## AlB<sub>2</sub> [No. 191]
r²SCAN, from the optical spectrum results
plasma energy of the free electrons: 9.19 eV